## Al2PAs [P-4m2], +1.2% uniaxial strain along [001]
PET-MAD-S 1.6 (machine-learned potential) results
volume: 21.8 Å³ per atom